Computed values

Within DFT (r2SCAN), AgCN (R3m) is found to have a theoretical Eg^dir of 3.86 eV.
AcSCl (P4/nmm) was studied in hybrid DFT (HSE06), where its theoretical Eg^dir equals 4.44 eV.